Simulation summary

r²SCAN gives a (101)-oriented SrCdGe surface (No. 62) (terminated by SrGe over Sr) an E_surf of 0.7 J/m^2.